According to r2SCAN, an In atom (bonded to 5 O; 3.46 Å from the defect) at interstitial H (charge +1; as a hydroxyl; nearest metals Zn at 2.6 Å, Zn at 2.6 Å, Zn at 2.7 Å, In at 2.9 Å and Ga at 3.1 Å) in InGaZnO4 (amorphous, quench rate = 270 K/ps) (remark: not checked against measurements; a learned potential made the glass; without the cell's charged background, about 0.2 eV higher per unit of positive charge; with the core hole its sign may differ) has an initial-state ΔBE(In 1s) vs. the In mean in the defect-free film of 0.58 eV and an initial-state In 1s core-level shift (CLS) from the same atom's binding energy in the pristine structure of 0.01 eV.

According to r2SCAN, an In atom (with a share of the trapped electrons; neighbours O at 2.15, 2.19, 2.23, 2.36 and 2.64 Å; nearest metal In at 3.07 Å; 3.87 Å from the defect) at interstitial H (charge -1; as a hydroxyl; nearest metals Ga at 2.5 Å, Ga at 2.6 Å, In at 2.8 Å, Ga at 3.1 Å and Ga at 3.1 Å) in amorphous 2:1:1 indium-gallium-zinc oxide (remark: not checked against measurements; a learned potential made the glass; it may ionize in a larger cell; metals trap two of the electrons, and in HSE06 such forms are almost never as stable as charge +1; includes a lasting rearrangement of the glass; without the cell's charged background, about 0.2 eV higher per unit of positive charge; with the core hole its sign may differ) has an initial-state ΔBE(In 1s) vs. the In mean in the defect-free film of 0.29 eV and an initial-state In 1s core-level shift (CLS) from the same atom's binding energy in the pristine structure of 0.24 eV.

At the r2SCAN level, an In atom (bonded to 6 O; 3.03 Å from the defect) at an O vacancy holding one H (charge -1; as H on metal; the missing O was bonded to 2 In and 2 Zn; nearest metals Zn at 1.8 Å, In at 2.0 Å, Zn at 2.3 Å, In at 2.7 Å and In at 3.7 Å) in amorphous 5:1:6 indium-gallium-zinc oxide (remark: not checked against measurements; a learned potential made the glass; it may ionize in a larger cell; metals trap two of the electrons, and in HSE06 such forms are almost never as stable as charge +1; without the cell's charged background, about 0.2 eV higher per unit of positive charge; with the core hole its sign may differ) shows an initial-state ΔBE(In 1s) vs. the In mean in the defect-free film of 0.18 eV and an initial-state In 1s core-level shift (CLS) from the same atom's binding energy in the pristine structure of 0.01 eV.

According to r2SCAN, an In atom (with a share of the trapped electrons; neighbours O at 2.14, 2.23 and 2.27 Å; nearest metal In at 2.88 Å; 3.55 Å from the defect) at interstitial H (charge -1; as a hydroxyl; nearest metals Zn at 2.2 Å, In at 2.4 Å, In at 2.6 Å, Ga at 2.7 Å and Zn at 3.2 Å) in amorphous 4:1:1 indium-gallium-zinc oxide (remark: not checked against measurements; a learned potential made the glass; the structure isn't a minimum in HSE06; metals trap two of the electrons, and in HSE06 such forms are almost never as stable as charge +1; includes a lasting rearrangement of the glass; without the cell's charged background, about 0.2 eV higher per unit of positive charge; with the core hole its sign may differ) has an initial-state ΔBE(In 1s) vs. the In mean in the defect-free film of 0.53 eV and an initial-state In 1s core-level shift (CLS) from the same atom's binding energy in the pristine structure of 0.82 eV.

According to r2SCAN, an In atom (neighbours O at 2.02, 2.03 and 2.06 Å; H at 1.79 Å; nearest metal Ga at 3.37 Å; 1.79 Å from the defect) at an O vacancy holding one H (charge +1; as H on metal; the missing O was bonded to 3 In; nearest metals In at 1.8 Å, In at 2.2 Å, In at 2.3 Å, In at 3.2 Å and In at 3.6 Å) in amorphous 10:1:1 indium-gallium-zinc oxide (remark: not checked against measurements; a learned potential made the glass; without the cell's charged background, about 0.2 eV higher per unit of positive charge; with the core hole its sign may differ) has an initial-state ΔBE(In 1s) vs. the In mean in the defect-free film of 0.72 eV and an initial-state In 1s core-level shift (CLS) from the same atom's binding energy in the pristine structure of 0.62 eV.

According to r2SCAN, an In atom (neighbours O at 2.03, 2.05, 2.06 and 2.12 Å; nearest metal In at 3.33 Å; 2.32 Å from the defect) at an O vacancy (charge +2; the missing O was bonded to 4 In; nearest metals In at 2.2 Å, In at 2.3 Å, In at 2.3 Å, In at 2.7 Å and In at 3.6 Å) in In2O3 (amorphous) (remark: not checked against measurements; a learned potential made the glass; includes a lasting rearrangement of the glass; without the cell's charged background, about 0.2 eV higher per unit of positive charge; with the core hole its sign may differ) has an initial-state ΔBE(In 1s) vs. the In mean in the defect-free film of -0.01 eV and an initial-state In 1s core-level shift (CLS) from the same atom's binding energy in the pristine structure of -0.34 eV.

At the r2SCAN level, an In atom (bonded to 5 O; 2.98 Å from the defect) at interstitial H (charge +1; as a hydroxyl; nearest metals Ga at 2.4 Å, Zn at 2.5 Å, Ga at 2.9 Å, In at 3.0 Å and In at 3.0 Å) in amorphous 1:3:2 indium-gallium-zinc oxide (remark: not checked against measurements; a learned potential made the glass; without the cell's charged background, about 0.2 eV higher per unit of positive charge; with the core hole its sign may differ) shows an initial-state ΔBE(In 1s) vs. the In mean in the defect-free film of 0.09 eV and an initial-state In 1s core-level shift (CLS) from the same atom's binding energy in the pristine structure of 0.58 eV.

According to r2SCAN, an In atom (bonded to 6 O; 3.16 Å from the defect) at interstitial H (charge +1; as a hydroxyl; nearest metals Ga at 2.4 Å, In at 2.6 Å, Ga at 2.9 Å, In at 3.0 Å and In at 3.2 Å) in amorphous In-Ga oxide (In:Ga = 1:1) (remark: not checked against measurements; a learned potential made the glass; without the cell's charged background, about 0.2 eV higher per unit of positive charge; with the core hole its sign may differ) has an initial-state ΔBE(In 1s) vs. the In mean in the defect-free film of 0.54 eV and an initial-state In 1s core-level shift (CLS) from the same atom's binding energy in the pristine structure of 0.39 eV.

According to r2SCAN, an In atom (bonded to 6 O; 3.89 Å from the defect) at interstitial H (charge +1; as a hydroxyl; nearest metals Ga at 2.3 Å, In at 2.5 Å, In at 2.5 Å, Ga at 2.7 Å and Ga at 2.9 Å) in amorphous indium gallium oxide with an atomic In:Ga ratio of 1:2 (remark: not checked against measurements; a learned potential made the glass; without the cell's charged background, about 0.2 eV higher per unit of positive charge; with the core hole its sign may differ) has an initial-state ΔBE(In 1s) vs. the In mean in the defect-free film of -0.32 eV and an initial-state In 1s core-level shift (CLS) from the same atom's binding energy in the pristine structure of 0.20 eV.

According to r2SCAN, an In atom (bonded to 5 O; to 6 O without the defect; 3.89 Å from the defect) at an O vacancy (charge +2; the missing O was bonded to 2 In and 1 Ga; nearest metals In at 2.2 Å, Ga at 2.5 Å, In at 2.5 Å, Zn at 3.4 Å and In at 3.9 Å) in amorphous 1:1:2 indium-gallium-zinc oxide (remark: not checked against measurements; a learned potential made the glass; includes a lasting rearrangement of the glass; without the cell's charged background, about 0.2 eV higher per unit of positive charge; with the core hole its sign may differ) has an initial-state ΔBE(In 1s) vs. the In mean in the defect-free film of 0.61 eV and an initial-state In 1s core-level shift (CLS) from the same atom's binding energy in the pristine structure of 0.30 eV.

According to r2SCAN, an In atom (bonded to 6 O; 3.81 Å from the defect) at an O vacancy (charge 0; the missing O was bonded to 3 In; nearest metals In at 1.7 Å, In at 1.8 Å, In at 2.8 Å, In at 3.3 Å and In at 3.7 Å) in amorphous indium zinc oxide with an atomic In:Zn ratio of 2:1 (remark: not checked against measurements; a learned potential made the glass; with the core hole its sign may differ) has an initial-state ΔBE(In 1s) vs. the In mean in the defect-free film of -0.02 eV and an initial-state In 1s core-level shift (CLS) from the same atom's binding energy in the pristine structure of 0.29 eV.

According to r2SCAN, an In atom (bonded to 6 O; 3.70 Å from the defect) at an O vacancy (charge +2; the missing O was bonded to 2 In, 1 Ga and 1 Zn; nearest metals Zn at 2.1 Å, In at 2.5 Å, In at 2.5 Å, Ga at 2.7 Å and In at 3.5 Å) in amorphous 3:1:1 indium-gallium-zinc oxide (remark: not checked against measurements; a learned potential made the glass; includes a lasting rearrangement of the glass; without the cell's charged background, about 0.2 eV higher per unit of positive charge; with the core hole its sign may differ) has an initial-state ΔBE(In 1s) vs. the In mean in the defect-free film of -0.16 eV and an initial-state In 1s core-level shift (CLS) from the same atom's binding energy in the pristine structure of -0.08 eV.

At the r2SCAN level, an In atom (bonded to 5 O; 3.92 Å from the defect) at an O vacancy (charge 0; the missing O was bonded to 2 In and 2 Zn; nearest metals In at 2.1 Å, Zn at 2.1 Å, Zn at 2.6 Å, In at 3.2 Å and In at 3.5 Å) in amorphous 4:2:3 indium-gallium-zinc oxide (remark: not checked against measurements; a learned potential made the glass; it may ionize in a larger cell; includes a lasting rearrangement of the glass; with the core hole its sign may differ) shows an initial-state ΔBE(In 1s) vs. the In mean in the defect-free film of 0.04 eV and an initial-state In 1s core-level shift (CLS) from the same atom's binding energy in the pristine structure of 0.14 eV.

At the r2SCAN level, an In atom (bonded to 5 O; 3.52 Å from the defect) at an O vacancy (charge 0; the missing O was bonded to 2 In and 1 Ga; nearest metals Ga at 1.6 Å, In at 2.0 Å, In at 2.2 Å, Ga at 3.0 Å and In at 3.5 Å) in amorphous indium gallium oxide with an atomic In:Ga ratio of 3:1 (remark: not checked against measurements; a learned potential made the glass; with the core hole its sign may differ) shows an initial-state ΔBE(In 1s) vs. the In mean in the defect-free film of 0.36 eV and an initial-state In 1s core-level shift (CLS) from the same atom's binding energy in the pristine structure of 0.00 eV.

At the r2SCAN level, an In atom (bonded to 6 O; 2.68 Å from the defect) at interstitial H (charge -1; as a hydroxyl; nearest metals Zn at 2.2 Å, Zn at 2.4 Å, In at 2.6 Å, In at 2.6 Å and In at 2.7 Å) in amorphous In-Zn oxide (In:Zn = 1:1) (remark: not checked against measurements; a learned potential made the glass; metals trap two of the electrons, and in HSE06 such forms are almost never as stable as charge +1; includes a lasting rearrangement of the glass; without the cell's charged background, about 0.2 eV higher per unit of positive charge; with the core hole its sign may differ) shows an initial-state ΔBE(In 1s) vs. the In mean in the defect-free film of 0.18 eV and an initial-state In 1s core-level shift (CLS) from the same atom's binding energy in the pristine structure of 0.13 eV.